non-crystalline HfO2 with 6.7 surface OH groups per square nanometer, H2O adsorbed on a full inhibitor layer of pivalic acid (bound by tBuCOOH + OH* → C5H9O2* + H2O; 3.3 per nm²), 1.19 nm² periodic slab model
functional: transition-state theory on ωB97M-V//r²SCAN+rVV10
remark: r2SCAN+rVV10 missed its lab check on layers' densities and losses; includes a rearrangement of the surface; one patch of a glass that a learned potential made
Arrhenius activation energy for molecular desorption (250 °C): 0.84 eV
log10 of the first-order rate constant for molecular desorption in s⁻¹ at 150 °C: 6.7
log10 of the first-order rate constant for molecular desorption in s⁻¹ at 250 °C: 8.6
log10 of the first-order rate constant for molecular desorption in s⁻¹ at 350 °C: 9.9
log10 of the first-order rate constant for molecular desorption in s⁻¹ at 450 °C: 10.8